Computed values

According to DFT (r2SCAN), the (110) surface of Sr2MgAg (P4/mmm) (5.5 Å film) has a work function of 2.42 eV.
At the WC level, neutral antisite aluminum on the gold sublattice (Al_{Au}) in tetragonal AlAu4 (I4/m) (25-atom cell, Au-rich) (remark: doubtful: it includes the strain energy of another functional's geometry) shows a formation enthalpy of 0.73 eV.